compound  space group  method  remark  mixing energy relative to CsTiCl$_3$ and CsTiI$_3$ in the Pm$\bar{3}$m structure [meV atom⁻¹]
CsTiICl$_2$  P4/mmm, no. 123  SevenNet-l3i5 (machine-learned potential)  doubtful: the cell and its end members may not have kept one structure  22.65